CuAl2 in #141 by PET-OMAD-S (machine-learned potential) -> E − E(I4/mcm) 69.13 meV/atom
ordered In0.5Al0.5Te in #62 by DFT-LDA -> E − E(I4/mcm) 74.85 meV/atom
CdI2-type SnSe2 by HSE06 hybrid DFT (remark: doubtful: it includes the strain energy of another functional's geometry) -> E − E(I4/mcm) -189.2 meV/atom
SiS2 in #194 by RPA@r²SCAN -> E − E(I4/mcm) 575.4 meV/atom
AgCa2 in #189 by BLYP (remark: doubtful: it includes the strain energy of another functional's geometry) -> E − E(I4/mcm) -17.50 meV/atom